DFT results

La<sub>3</sub>TiPd<sub>12</sub> (P4/mmm), neutral lanthanum vacancy (VLa) (site 2 of 2), 32-atom cell
functional: vdW-DF2
density of states within about 0.4 eV of the Fermi level: 0.491 states/eV per atom

ScVAs<sub>2</sub>O<sub>8</sub> (C2/m)
functional: GGA-PBEsol
volume: 12.1 Å³ per atom

Al<sub>5</sub>P<sub>2</sub>AsSb<sub>2</sub> (100) surface (Imm2), 6.1 Å film
functional: HSE
electron affinity: 4.89 eV

IrAgPtNiAl4 (Amm2)
functional: HSE
remark: doubtful: it includes the strain energy of another functional's geometry
formation energy: -0.71 eV per atom